MnAl4C2 (space group C2/m) / r²SCAN / mass density: 3.14 g/cm³ / energy above the convex hull of competing phases: 185 meV atom⁻¹ / atomisation energy per atom: 4.75 eV per atom / DOS at the Fermi level: 0.17 per eV per atom
triclinic ZrHf3O8 (space group P-1) / r²SCAN / mass density: 9.40 g/cm³ / energy above the convex hull of competing phases: 15 meV atom⁻¹ / atomisation energy per atom: 7.73 eV per atom
monoclinic Ta8Ti2O (space group C2/m) / r²SCAN / mass density: 14.29 g/cm³ / energy above the convex hull of competing phases: 48 meV atom⁻¹ / atomisation energy per atom: 7.40 eV per atom / DOS at the Fermi level: 1.10 per eV per atom
tetragonal V2HfHgO8 (space group I-4), temperature: 300 / HSE / c-axis lattice thermal conductivity at room temperature from the Boltzmann transport equation with HSE06: 1.94 W m-1 K-1
monoclinic Nb3CuO8 (space group P2_1/c) / r²SCAN / lattice thermal conductivity along the most conductive direction at room temperature (BTE, r2SCAN): 2.44 W m-1 K-1
trigonal ZnMg2O3 (space group P-3m1) / r²SCAN / mass density: 4.75 g/cm³ / energy above the convex hull of competing phases: 34 meV atom⁻¹ / atomisation energy per atom: 4.73 eV per atom
tetragonal SnMgAg2Te4 (space group I-4), temperature: 300, bands: hse06, carriers: holes, doping: 19 / strained cells' stresses (r2SCAN) / longitudinal elastic stiffness given to AMSET: 57 GPa
orthorhombic Si2TeS3 (space group P222_1) / r2SCAN+rVV10 / enthalpy of formation: -0.55 eV per atom
cubic Ge31Si (space group I-43m) / r²SCAN / mass density: 5.20 g/cm³ / energy above the convex hull of competing phases: 0 meV atom⁻¹ / atomisation energy per atom: 3.90 eV per atom
Ni3O4 (space group Cmmm) / Boltzmann equation in r2SCAN+U / proportion of κ_lat due to intermode phonon tunnelling at room temperature (Boltzmann transport, r²SCAN+U): 1.06 % / mean relative phonon linewidth at room temperature (r2SCAN+U): 1.1 %
tetragonal Cr2CdTe3 (space group I-4m2), (102) surface plane / r2SCAN+rVV10 / surface energy: 0.37 J m⁻²
trigonal Si16C17 (space group P31m) / DD-RSH-CAM / computed energy gap: 2.98 eV
monoclinic MoFePb2O6 (space group C2/m) / r2SCAN+U / volume: 12.6 Å^3/atom
orthorhombic LaThGe2MoN7 (space group Cmm2) / HSE / magnetic moment: 0.00 μB per atom
trigonal Ir2BiTe3 (space group P-3m1), (0001) surface plane / r2SCAN+rVV10 / surface energy: 0.36 J m⁻²
hexagonal CoVB (space group P-62m), (10-10) surface plane / GGA-PBEsol / surface energy: 3.76 J m⁻²